- RhNi₃, (100)-oriented film, approximately 8 Å in thickness, {0001}-oriented in the parent hexagonal frame, palladium in place of the outermost nickel: PBEsol mean NN distance 2.497 Å, thickness t measured between outermost atomic centres 6.641 Å, distance from a substituent to the closest unsubstituted atom of the slab 2.526 Å
- MgVRu₂(110) surface (P4/mmm, No. 123), slab thickness = 4.2 Å: r²SCAN mean NN distance 2.445 Å, slab thickness between the outermost nuclei 2.579 Å, minimum interatomic distance 2.340 Å
- Ta₂MoN₃(010) surface (Pmc2₁, No. 26), slab thickness = 8.9 Å: r²SCAN mean NN distance 2.021 Å, slab thickness between the outermost nuclei 8.034 Å, minimum interatomic distance 1.968 Å
- AlB₂P₂As(100) surface (I4̄m2, No. 119), slab thickness = 6.9 Å: r²SCAN mean NN distance 2.048 Å, slab thickness between the outermost nuclei 5.642 Å, minimum interatomic distance 1.905 Å
- zinc-blende InP (F-43m), (110) surface, 10.4 Å film: HSE06 mean NN distance 2.533 Å, slab thickness between the outermost nuclei 8.766 Å, minimum interatomic distance 2.509 Å
- Ba₂CoN₂, (001)-oriented film, thickness ≈ 13 Å, indices referred to the ordered cell, P substituted for the outermost N: PBEsol mean NN distance 2.245 Å, thickness t measured between outermost atomic centres 11.49 Å, distance from a substituent to the closest unsubstituted atom of the slab 2.118 Å
- K₂CdCl₄(100) surface (C2/m, No. 12), slab thickness = 11.5 Å: HSE06 mean NN distance 2.772 Å, slab thickness between the outermost nuclei 9.441 Å, minimum interatomic distance 2.573 Å
- MgCdSSe (Cm), (010) surface, 8.3 Å film: HSE06 mean NN distance 2.465 Å, slab thickness between the outermost nuclei 6.861 Å, minimum interatomic distance 2.360 Å
- Hf₂SSe₃ (P2₁/m, No. 11), two-dimensional (2D) nanosheet, 1 monolayer: r²SCAN+D3(BJ) mean NN distance 2.602 Å, thickness t measured between outermost atomic centres 3.270 Å, cell length a 3.733 Å, b 12.90 Å
- HfNbAg(001) surface (P4/nmm, No. 129), slab thickness = 9.6 Å: r²SCAN mean NN distance 2.877 Å, slab thickness between the outermost nuclei 7.997 Å, minimum interatomic distance 2.831 Å
- HfS₂Br₂ (C2/m, No. 12), two-dimensional (2D) nanosheet, 1 monolayer: HSE06+D3 mean NN distance 2.408 Å, thickness t measured between outermost atomic centres 3.941 Å, cell length a 6.714 Å, b 11.95 Å
- Ta7Fe6 (R-3m), (10-11) surface, 12.5 Å film: PBEsol mean NN distance 2.524 Å, slab thickness between the outermost nuclei 11.74 Å, minimum interatomic distance 2.314 Å
- Ti₅CrN₆(010) surface (C2/m, No. 12), slab thickness = 8.9 Å: PBEsol (remark: not the ground state) mean NN distance 2.025 Å, slab thickness between the outermost nuclei 7.381 Å, minimum interatomic distance 1.973 Å
- Cu₂MoSe₄ (I4̄2m, No. 121), two-dimensional (2D) nanosheet, 4 layers thick: r²SCAN+rVV10 mean NN distance 2.373 Å, thickness t measured between outermost atomic centres 18.92 Å, mean layer spacing 5.370 Å
- RuSnSe, (010)-oriented film, thickness ≈ 9 Å, indices referred to the ordered cell, S substituted for the outermost Se: PBEsol mean NN distance 2.408 Å, thickness t measured between outermost atomic centres 7.854 Å, distance from a substituent to the closest unsubstituted atom of the slab 2.235 Å
- CdHgZn₃Se₅(100) surface (Imm2, No. 44), slab thickness = 4.1 Å: PBEsol mean NN distance 2.413 Å, slab thickness between the outermost nuclei 2.628 Å, minimum interatomic distance 2.362 Å
- HfTiGe4 (Amm2), (010) surface, 3.7 Å film: PBEsol mean NN distance 2.563 Å, slab thickness between the outermost nuclei 3.711 Å, minimum interatomic distance 2.540 Å
- PtNi2CuAl2 (P4mm), (110) surface, 6.2 Å film: r²SCAN mean NN distance 2.443 Å, slab thickness between the outermost nuclei 4.385 Å, minimum interatomic distance 2.343 Å
- CaCuAs(101̄0) surface (P6̄2m, No. 189), slab thickness = 5.8 Å: r²SCAN mean NN distance 2.639 Å, slab thickness between the outermost nuclei 4.988 Å, minimum interatomic distance 2.428 Å
- Sn₂SSe₃ (Cm, No. 8), two-dimensional (2D) nanosheet, 2 layers thick: HSE06+D3 mean NN distance 2.636 Å, thickness t measured between outermost atomic centres 9.510 Å, mean layer spacing 6.350 Å
- MgY₂Au(110) surface (P4/mmm, No. 123), slab thickness = 5.2 Å: r²SCAN mean NN distance 2.962 Å, slab thickness between the outermost nuclei 2.563 Å, minimum interatomic distance 2.878 Å
- Sc₂Au₂Zn₃(100) surface (C2/m, No. 12), slab thickness = 13.2 Å: r²SCAN mean NN distance 2.599 Å, slab thickness between the outermost nuclei 11.22 Å, minimum interatomic distance 2.437 Å
- Pt₂GeSi₂(010) surface (P2₁/m, No. 11), slab thickness = 3.6 Å: PBEsol mean NN distance 2.340 Å, slab thickness between the outermost nuclei 3.451 Å, minimum interatomic distance 2.295 Å
- BeCd₂SeTe₂(010) surface (Imm2, No. 44), slab thickness = 4.3 Å: HSE06 mean NN distance 2.502 Å, slab thickness between the outermost nuclei 3.990 Å, minimum interatomic distance 2.314 Å
- Mg₃Ir₂Ag, (110)-oriented film, thickness ≈ 11 Å, indices referred to the ordered cell, Pd substituted for the outermost Ag: PBEsol mean NN distance 2.657 Å, thickness t measured between outermost atomic centres 9.239 Å, distance from a substituent to the closest unsubstituted atom of the slab 2.640 Å
- Ta₅Co(100) surface (C2/m, No. 12), slab thickness = 14.4 Å: PBEsol mean NN distance 2.672 Å, slab thickness between the outermost nuclei 12.50 Å, minimum interatomic distance 2.563 Å
- Sc₂Co₃Al, (101̄0)-oriented film, thickness ≈ 9 Å, indices referred to the ordered cell, Ir substituted for the outermost Co: PBEsol mean NN distance 2.462 Å, thickness t measured between outermost atomic centres 7.531 Å, distance from a substituent to the closest unsubstituted atom of the slab 2.438 Å
- V2Ru (Cmcm), (001) surface, 6.3 Å film: r²SCAN mean NN distance 2.514 Å, slab thickness between the outermost nuclei 4.250 Å, minimum interatomic distance 2.451 Å
- TiV₄Pt₅(110) surface (P4/mmm, No. 123), slab thickness = 3.8 Å: r²SCAN mean NN distance 2.517 Å, slab thickness between the outermost nuclei 2.396 Å, minimum interatomic distance 2.411 Å
- NaO3 (Imm2), (010) surface, 16.2 Å film: r²SCAN mean NN distance 1.587 Å, slab thickness between the outermost nuclei 15.75 Å, minimum interatomic distance 1.311 Å
- Cs₂MoOBr₅(100) surface (I4mm, No. 107), slab thickness = 11.2 Å: HSE06 mean NN distance 2.623 Å, slab thickness between the outermost nuclei 11.19 Å, minimum interatomic distance 1.653 Å
- BaCu₂Te₂(010) surface (Pnma, No. 62), slab thickness = 4.4 Å: HSE06 mean NN distance 2.693 Å, slab thickness between the outermost nuclei 3.056 Å, minimum interatomic distance 2.559 Å